Computed values

polar o-phase (Pca21) ZrO2 (011) film with 8 layers of metal ions and vacuum on both sides, polar axis [001], (1×2) surface cell of 76 Å² with 1 × (F⁻ adsorbed on the P+ surface, F substituted for O on the P− surface); r²SCAN+rVV10 (remark: not checked against measurements; it may have no barrier to the lower form; only metastable); eff. coordination no., cation layer 1 from the positive-polarization side 5.6; eff. coordination no., cation layer 2 from the positive-polarization side 6.4; eff. coordination no., cation layer 3 from the positive-polarization side 6.6; eff. coordination no., cation layer 4 from the positive-polarization side 6.4; eff. coordination no., cation layer 5 from the positive-polarization side 6.3; eff. coordination no., cation layer 6 from the positive-polarization side 6.3
free-standing (101) slab of tetragonal (P42/nmc) HfO2 with 5 cation layers, both surfaces with 1 × (2 F in place of one O) per 45 Å² cell each, indexed to a 3.6 Å × 3.6 Å × 5.2 Å cell; r²SCAN+rVV10 (remark: not checked against measurements; it may have no barrier to the lower form; only metastable); effective coordination number in cation layer 1 from the surface, averaged over both faces 5.8; effective coordination number in cation layer 2 from the surface, averaged over both faces 6.7; effective coordination number in cation layer 3 from the surface, averaged over both faces 6.8
vacuum-separated Hf0.5Zr0.5O2 (010) slab containing 6 cation layers and constructed from the monoclinic structure (space group P21/c), layered Hf/Zr ordering, 2 adsorbed NH3 per face, 27 Å² surface cell; r²SCAN+rVV10 (remark: not checked against measurements; sensitive to the arrangement of H); effective coordination number (ECoN) of cation layer 1 from the higher-vacuum-level surface 6.5; effective coordination number (ECoN) of cation layer 2 from the higher-vacuum-level surface 6.7; effective coordination number (ECoN) of cation layer 3 from the higher-vacuum-level surface 6.8; effective coordination number (ECoN) of cation layer 4 from the higher-vacuum-level surface 6.7; effective coordination number (ECoN) of cation layer 5 from the higher-vacuum-level surface 6.7; effective coordination number (ECoN) of cation layer 6 from the higher-vacuum-level surface 6.5